First-principles data

MoRuCo2 (P4/mmm) by SevenNet-l3i5 (machine-learned potential) (remark: without LO-TO splitting) → highest-frequency Γ mode without LO–TO splitting 239 cm-1
In2GaPSb2 (I-4m2) by DFT (PBEsol) (remark: without LO-TO splitting) → highest-frequency Γ mode without LO–TO splitting 285 cm-1